Simulation summary

Compound & Space group & Functional & Remark & Formation energy from the elements [eV/atom] \\
\hline
Nb₃Mo₃PtAl & R3 & PW91 & - & -0.25 \\
InAuSb₂ & P-4m2 & rSCAN & doubtful: it includes the strain energy of another functional's geometry & 0.01 \\